Calculated properties

At the r²SCAN level, YCu₃Ga₄ [P4/mmm, #123] shows a DOS at the Fermi level of 0.37 per eV per atom.